Computed values

1. RbNpSn2Br8 [#10]: r2SCAN+U m(Np) 3.78 μB
2. Sc2W4Ge3C3 [#15]: r2SCAN meta-GGA distance between the nearest tungsten and carbon atoms 2.09 Å, distance between the nearest scandium and carbon atoms 2.28 Å, distance between the nearest tungsten and germanium atoms 2.71 Å